{"compound": "Rb2SBr4", "space_group": "I4/mmm, #139", "method": "rSCAN", "electron effective mass [m0]": 0.71}
{"compound": "Mg2AgCl5", "space_group": "Cmcm", "method": "vdW-DF2", "electron effective mass [m0]": 0.45}
{"compound": "lead zinc sulfide Pb2Zn3S5", "space_group": "R3m, #160", "system": "at 3 GPa", "method": "DFT (r2SCAN)", "electron effective mass [m0]": 0.84}
{"compound": "C14H14N4O6", "space_group": "P-1, #2", "method": "TM", "electron effective mass [m0]": 4.36}
{"compound": "magnesium cadmium zinc sulfide Mg2CdZnS4", "space_group": "P3m1, #156", "method": "TPSS", "electron effective mass [m0]": 0.22}
{"compound": "BaBF5", "space_group": "Pmn2_1, #31", "system": "+1% biaxial strain in the (001) plane", "method": "DFT (r2SCAN)", "electron effective mass [m0]": 0.59}
{"compound": "Rb3SbO4", "space_group": "Imm2, #44", "method": "HLE16", "electron effective mass [m0]": 0.78}
{"compound": "Al2GeS", "space_group": "I-42d", "method": "DFT (r2SCAN)", "electron effective mass [m0]": 0.32}
{"compound": "BaSc2HfO6", "space_group": "P4/mmm", "system": "on the lattice of BaAl2HfO6", "method": "DFT (PBEsol)", "electron effective mass [m0]": 0.47}
{"compound": "magnesium cadmium telluride MgCdTe2", "space_group": "Amm2, #38", "method": "r2SCAN-L", "electron effective mass [m0]": 0.19}
{"compound": "guanajuatite (bismuth selenide)", "system": "-0.75% biaxial strain in the (001) plane", "method": "DFT (r2SCAN)", "electron effective mass [m0]": 0.30, "measured": "unstrained Bi2Se3 (R-3m): electron mass 0.16 m_e (density-of-states, from transport, extrapolated to band edge)"}
{"compound": "indium tin sulfide In2SnS5", "space_group": "P1, #1", "method": "DFT (PBEsol)", "electron effective mass [m0]": 0.24}
{"compound": "C18H10Cl2O2S2", "space_group": "P-1", "method": "rVV10", "remark": "doubtful", "electron effective mass [m0]": 5.09}
{"compound": "mercury magnesium sulfide HgMg4S5", "space_group": "I-4, #82", "system": "+3% uniaxial strain along [110]", "method": "DFT (r2SCAN)", "electron effective mass [m0]": 0.31}
{"compound": "magnesium zinc carbide MgZnC", "space_group": "P4_222, #93", "method": "DFT (PBEsol)", "electron effective mass [m0]": 0.10}
{"compound": "C10H4Cl5NO2S", "space_group": "P-1", "method": "HSE06+D3(BJ)", "electron effective mass [m0]": 5.06}